the reaction SiHCl3* → SiCl3* + H* on Si-terminated C54-TiSi2(111) by harmonic transition-state theory on r²SCAN+rVV10//rev-vdW-DF2 (remark: the same calculation in rev-vdW-DF2 missed its lab check on barriers; an adsorbed state has a lower form, perhaps behind a barrier; a pose with a barely broken bond is lower; an earlier saddle may be higher; only an estimate, as no saddle converged) => log10 of the forward rate constant in s⁻¹ at 200 °C 12.4, log10 of the forward rate constant in s⁻¹ at 300 °C 12.3, log10 of the forward rate constant in s⁻¹ at 400 °C 12.3
splitting of Al(CH3)I2* into co-products AlI2* and CH3* on the (111) face of molybdenum by harmonic transition-state theory on optB88-vdW//rev-vdW-DF2 (remark: the same calculation in rev-vdW-DF2 missed its lab check on barriers) => log10 of the forward rate constant in s⁻¹ at 200 °C 7.0, log10 of the forward rate constant in s⁻¹ at 300 °C 8.0, log10 of the forward rate constant in s⁻¹ at 400 °C 8.6, lg(k_rev/s⁻¹) at 300 °C, site-normalised, unit coverages 8.1, log10 of the probability of reaction per surface impingement from the gas at 300 °C 0.0
NHN* → N2* + H* on Ir(211) by harmonic transition-state theory on rev-vdW-DF2 (remark: this method missed its lab check on barriers) => log10 of the forward rate constant in s⁻¹ at 200 °C 6.2, log10 of the forward rate constant in s⁻¹ at 300 °C 7.4, log10 of the forward rate constant in s⁻¹ at 400 °C 8.3, lg(k_rev/s⁻¹) at 300 °C, site-normalised, unit coverages -3.0
the reaction Ru(CH2CHCH2)2* + O* → Ru(CH2CHCH2)* + CH2CHCH2O* on Ru(0001) by harmonic transition-state theory on r²SCAN+rVV10//rev-vdW-DF2 (remark: the same calculation in rev-vdW-DF2 missed its lab check on barriers; the path may rise further; a lower path, on which other bonds change too, may exist; the barrier may be far too high, as the path may not begin at the reactant's lowest pose; only an estimate, as no saddle converged) => log10 k_fwd (s⁻¹ per site, unit coverages) at 200 °C -9.8, log10 k_fwd (s⁻¹ per site, unit coverages) at 300 °C -5.7, log10 k_fwd (s⁻¹ per site, unit coverages) at 400 °C -2.7, lg(k_rev/s⁻¹) at 300 °C, site-normalised, unit coverages 3.4
Al(CH3)2Cl2* dissociation to Al(CH3)2Cl* + Cl* on the IrAl(110) surface exposing both Al and Ir by harmonic transition-state theory on RPBE//rev-vdW-DF2 => log10 of the forward rate constant in s⁻¹ at 200 °C 10.3, log10 of the forward rate constant in s⁻¹ at 300 °C 10.7, log10 of the forward rate constant in s⁻¹ at 400 °C 11.0, lg(k_rev/s⁻¹) at 300 °C, site-normalised, unit coverages 3.9
elementary step SiH3F* + * → SiH2F* + H* on tetragonal MoSi2(112) with Si termination by harmonic transition-state theory on rev-vdW-DF2 (remark: this method missed its lab check on barriers) => log10 of the forward rate constant in s⁻¹ at 200 °C 8.9, log10 of the forward rate constant in s⁻¹ at 300 °C 9.3, log10 of the forward rate constant in s⁻¹ at 400 °C 9.6, lg(k_rev/s⁻¹) at 300 °C, site-normalised, unit coverages 1.2, log10 of the probability of reaction per surface impingement from the gas at 300 °C -3.2
CH3I* dissociation to CH3* + I* on the RhAl(110) surface exposing both Al and Rh by harmonic transition-state theory on optB88-vdW//rev-vdW-DF2 (remark: the same calculation in rev-vdW-DF2 missed its lab check on barriers) => log10 of the forward rate constant in s⁻¹ at 200 °C 6.3, log10 of the forward rate constant in s⁻¹ at 300 °C 7.5, log10 of the forward rate constant in s⁻¹ at 400 °C 8.3, lg(k_rev/s⁻¹) at 300 °C, site-normalised, unit coverages -2.1, log10 of the probability of reaction per surface impingement from the gas at 300 °C -0.4
the reaction Ti(N(CH3)2)2Cp(NH)* + H* → Ti(N(CH3)2)Cp(NH)* + HN(CH3)2* on N/Ti-terminated TiN(100) by harmonic transition-state theory on rev-vdW-DF2 (remark: this method missed its lab check on barriers) => log10 k_fwd (s⁻¹ per site, unit coverages) at 200 °C 0.8, log10 k_fwd (s⁻¹ per site, unit coverages) at 300 °C 2.8, log10 k_fwd (s⁻¹ per site, unit coverages) at 400 °C 4.2, lg(k_rev/s⁻¹) at 300 °C, site-normalised, unit coverages -7.7
the reaction cyclo[CH(CH3)CH2CH2CH2CH2]* → cyclo[C(CH3)CH2CH2CH2CH2]* + H* on Rh(211) by harmonic transition-state theory on optB88-vdW//rev-vdW-DF2 (remark: the same calculation in rev-vdW-DF2 missed its lab check on barriers) => log10 of the forward rate constant in s⁻¹ at 200 °C 8.2, log10 of the forward rate constant in s⁻¹ at 300 °C 8.9, log10 of the forward rate constant in s⁻¹ at 400 °C 9.4, lg(k_rev/s⁻¹) at 300 °C, site-normalised, unit coverages 6.7, log10 of the probability of reaction per surface impingement from the gas at 300 °C -0.1
Co(CH3C(O)CHC(CH2)O)(acac)* → Co(acac)* + CH3C(O)CHC(CH2)O* on the Co/Si-terminated CoSi(100) surface, acac: acetylacetonate by harmonic transition-state theory on RPBE//rev-vdW-DF2 (remark: DFT didn't follow the whole path) => log10 of the forward rate constant in s⁻¹ at 200 °C 5.4, log10 of the forward rate constant in s⁻¹ at 300 °C 6.8, log10 of the forward rate constant in s⁻¹ at 400 °C 7.9, lg(k_rev/s⁻¹) at 300 °C, site-normalised, unit coverages -1.0
cleavage of iodine from surface-bound AlH3I, with AlH3 and I both staying adsorbed, on Al3Ta(110) terminated by aluminum by harmonic transition-state theory on optB88-vdW//rev-vdW-DF2 (remark: the same calculation in rev-vdW-DF2 missed its lab check on barriers) => log10 of the forward rate constant in s⁻¹ at 200 °C 11.8, log10 of the forward rate constant in s⁻¹ at 300 °C 12.0, log10 of the forward rate constant in s⁻¹ at 400 °C 12.2, lg(k_rev/s⁻¹) at 300 °C, site-normalised, unit coverages 10.6